NbVO5 (Pnma) by mBEEF → calculated widest gap near the Fermi level 2.371 eV, calculated gap between filled and empty levels 2.371 eV